Q: What does SevenNet-l3i5 (machine-learned potential) give for CrNbO4 in #119?
A: The volume is 12.6 Å³ per atom.

Task: estimate the PBEsol result for TaNbRu6 in #123.
Answer: volume 14.3 Å³ per atom